Ti2AuAgAl2 (P-6m2) was studied in SCAN+rVV10, where its density of states N(E) averaged over approximately EF ± 0.2 eV equals 0.843 states/eV per atom. Within LAK, CsInBr2 (R-3m) (biaxial ε∥ = +2.25%, (0001) plane) is found to have an energy relative to the unstrained structure of 2.070 meV/atom and a mean in-plane stress (negative in compression) of 0.328 GPa. ordered Si0.75Ge0.25O2 (Pmmm) was studied in HSE06, where its calculated density equals 4.850 g cm⁻³, its mean nearest-neighbour (NN) spacing equals 1.777 Å, its a-axis length equals 2.712 Å, its lattice parameter b equals 5.982 Å, its lattice parameter c equals 6.012 Å and its mean distance between the silicon site and the 6 closest atoms equals 1.789 Å. Pb2Cd3SSe4 (Imm2) was studied in PBEsol, where its S-wave velocity of the polycrystalline material equals 1.421 km s⁻¹ and its elastic Debye temperature θD equals 159.1 K. Zr2AuAg (Cmmm) (on the lattice of Zr2AuZn) was studied in rev-vdW-DF2, where its density of states N(E) averaged over approximately EF ± 0.2 eV equals 0.970 states/eV per atom and its mean Fermi velocity ⟨vF⟩ equals 5.142 10⁵ m/s. Sc3InS6 (R3) was studied in evGW@r²SCAN, where its theoretical electronic band gap equals 3.31 eV. AlPSnS (P3m1) was studied in r²SCAN+rVV10, where its theoretical electronic band gap equals 1.04 eV. ScBa2TaO6 (Amm2) was studied in r2SCAN (remark: without LO-TO splitting), where its highest-frequency Γ mode without LO–TO splitting equals 759 1/cm. When Sb2Se1.5Te1.5 (alloy) is measured, the optical gap is 0.09 eV (optical properties). Within M06-HF, ordered Sb2Se1.5Te1.5 (Cm) is found to have a theoretical electronic band gap of 4.03 eV. As measured, AuZn (CsCl type, Pm-3m) has a band gap of 0 eV (a metal, no gap). AuZn (Pmma) was studied in LDA, where its theoretical electronic band gap equals 0.00 eV. Within PBEsol, BeMgSe2 (I-42d) is found to have an electron band mass of 0.38 m₀. Within SevenNet-0 (machine-learned potential), MoCu2Al (P6_3/mmc) is found to have a ΔEf of 0.09 eV/atom. Within PET-OMat-S (machine-learned potential), Zr5Co (P4/mmm) is found to have an atomic volume of 20.8 A^3/atom. BeCdGeTe4 (I-4) was studied in PET-MAD-S 1.6 (machine-learned potential), where its atomic volume equals 30.5 A^3/atom. As measured, ZnSiO3 (phase not stated) has a formation enthalpy of -294.6 kcal/mol (298 K). Within LDA, ZnSiO3 (C2/m) (remark: doubtful: it includes the strain energy of another functional's geometry) is found to have a ΔEf of -2.49 eV/atom. Cu2In3 (P-3m1) (in the Ni2In3 lattice) was studied in PBEsol (remark: without LO-TO splitting), where its highest-frequency Γ mode without LO–TO splitting equals 213 1/cm.